{"formula": "Cu diffusion along the Σ7 (321)[-111] symmetric tilt grain boundary in fcc Al", "xc": "DFT-PBEsol", "remark": "the same calculation in r2SCAN missed its lab check", "segregation energy relative to the most stable site in bulk Al (negative = favourable) [eV]": -0.42}